crystal  theory  C-H distance in the transition state (breaking bond) [Å]  magnitude of the transition state's imaginary frequency (rigid slab) [cm-1]  net Bader charge on the adsorbate in the transition state [e]  zero-point correction to the forward barrier [eV]
the reaction cyclo[CH(CH2CH3)CH2CH2CH2CH2CH2]* → cyclo[C(CH2CH3)CH2CH2CH2CH2CH2]* + H* on Ru(10-15)  rev-vdW-DF2  1.48  839  -0.03  -0.19